Simulation summary

| Compound | Space group | System | Functional | Remark | Result |
|---|---|---|---|---|---|
| rhombohedral Mg2SeTe | R-3m | (11-20) surface plane, 10.0 Å film | PBEsol+D4 | - | valence band maximum below the vacuum level 4.6 eV |
| WMo2S5Te | - | Vac_S^0 center (site 2 of 5) in a sheet, 27-atom cell, from the pure elements | r2SCAN | - | defect formation enthalpy ΔHf 3.2 eV |
| trigonal Zr8NO2 | P-3m1 | - | HSE03 | - | calculated band-gap energy 0.0 eV |
| Ta2NbIr | P42/mmc | Ag substituting for Ir, 1 in 8 | HSE06 | - | substitutional energy 3.5 eV |
| rhombohedral Hf2Al2Si2C5 | R3m | Pb_Al center (3-fold site), 1 in 8 | r2SCAN | - | lattice constant a 3.230 angstrom; c lattice constant 44.56 angstrom; average of the 3 shortest interatomic distances from the doping site 2.111 angstrom; ΔV/V (per-atom volumes) 8.108 % |
| orthorhombic TiPdAu2 | Pmmn | (100) surface plane, 4.7 Å film | WC | doubtful: it includes the strain energy of another functional's geometry | surface energy σ 1.6 J m-2 |
| hexagonal Ti3Ir2Sn3 | P-62m | Hf_Ti center, 1 in 9 | HSE06 | - | DOS near EF (about ±0.4 eV) 0.549 states/eV per atom |
| rhombohedral Rb4SSe | R-3m | (11-20) surface plane, 5.5 Å film | PBEsol+D3(BJ) | - | electron affinity χ 1.5 eV |
| orthorhombic ScTi3 | Pmmn | Vac_Ti^0 center (site 1 of 2), 32-atom cell, Ti-rich | vdW-DF | doubtful: it includes the strain energy of another functional's geometry | defect formation enthalpy ΔHf 2.0 eV |
| tetragonal Ba5Sr4Mg | P4/mmm | (110) surface plane, 6.1 Å film | r2SCAN | - | average nearest-neighbour interatomic distance 4.077 angstrom; vertical distance between the film's topmost and bottommost nuclei 3.306 angstrom; shortest nearest-neighbor distance 3.576 angstrom |
| tetragonal Mg3Ag12Al | P4/mmm | Vac_Mg^0 center (site 2 of 2), 32-atom cell, from the pure elements | HSE06 | doubtful: it includes the strain energy of another functional's geometry | defect formation enthalpy ΔHf 1.4 eV |
| tetragonal Sc2NiAl4Si2 | I4/mmm | (001) surface plane, 9.3 Å film | r2SCAN | - | average nearest-neighbour interatomic distance 2.566 angstrom; vertical distance between the film's topmost and bottommost nuclei 6.675 angstrom; shortest nearest-neighbor distance 2.392 angstrom |
| orthorhombic ScNbCo2Sb2 | Pmn21 | (100) surface plane, 10.5 Å film | HSE06 | - | average nearest-neighbour interatomic distance 2.454 angstrom; vertical distance between the film's topmost and bottommost nuclei 8.752 angstrom; shortest nearest-neighbor distance 2.313 angstrom |
| orthorhombic GeSi8C | Imm2 | Vac_Si^0 center (site 2 of 8), 50-atom cell | GFN1-xTB (tight binding) | - | DOS near EF (about ±0.4 eV) 0.139 states/eV per atom |
| cubic Ba2OsH6 | Fm-3m | (111) surface plane, 9.2 Å film | N12-SX | - | calculated direct gap Eg,dir 1.869 eV |
| RbNa2TaSe4 | I-42m | Br substituting for Se, 1 in 16 | PBEsol | doubtful: the cells may differ in a second way, such as a distortion that only some of them made, so their differences needn't come from the stated change | ΔV/V (per-atom volumes) -1.766 % |
| NbFeNiGa | I-4m2 | - | PBEsol | - | DOS near EF (about ±0.4 eV) 0.693 states/eV per atom |
| tetragonal Sc2Mn2CSi2 | I4/mmm | - | PET-OMat-S (machine-learned potential) | - | cell volume per atom 14 Å³/atom |
| rhombohedral MgTiN2 | R-3m | - | N12-SX | - | calculated direct gap Eg,dir 2.568 eV |
| orthorhombic MgCdSSe | Pmn21 | (100) surface plane, 6.2 Å film | r2SCAN | - | surface energy σ 0.5 J m-2 |
| Ni3Ti-type TiPt3 | - | Na_Ti center (site 2 of 2), 1 in 8 | HSE06 | - | DOS near EF (about ±0.4 eV) 0.373 states/eV per atom |
| monoclinic Cd3Zn3TeS3Se2 | Cm | - | GW (G0W0@r²SCAN) | - | calculated largest energy gap near the Fermi level 1.820 eV; calculated HOMO-LUMO gap 1.820 eV |
| trigonal CdMn2Br6 | P-31m | two-dimensional crystal, 2 layers | LAK | - | electron affinity χ 3.6 eV |
| orthorhombic Li2RuSnO6 | Pnn2 | (100) surface plane, 4.9 Å film | r2SCAN | - | surface energy σ 0.7 J m-2 |